Simulation summary

Compound & Case & Method & Remark & Stable charge state with the Fermi level at the VBM of monoclinic HfO2 [e] & Equilibrium charge state q for EF at the monoclinic HfO2 CBM [e] \\
\hline
Si on Hf's site near the interface of monoclinic HfO2(001) on amorphous SiO2 & 0.4 Å into the monoclinic HfO2 from interface 2, at a site bonded to 7 O & r²SCAN & one site in one model; shallow levels aren't counted; includes a wider rearrangement of the stack & 2 & -2 \\